Task: estimate the collision-limit rate theory on CCSD(T)//ωB97X-D3(BJ) result for the gas-phase ligand exchange Ni(CH2CHCH2)2 + BH3 → NiH(CH2CHCH2) + BH2CH2CHCH2 (remark: not checked against measurements; no saddle was found, and the real rate may be far lower; a large T1 diagnostic).
Answer: log10 of the upper-bound bimolecular rate constant in cm³/(molecule·s) at 100 °C (high-pressure limit) -26.6, log10 of the upper-bound bimolecular rate constant in cm³/(molecule·s) at 200 °C (high-pressure limit) -22.3, log10 of the upper-bound bimolecular rate constant in cm³/(molecule·s) at 300 °C (high-pressure limit) -19.6 and log10 of the upper-bound bimolecular rate constant in cm³/(molecule·s) at 400 °C (high-pressure limit) -17.6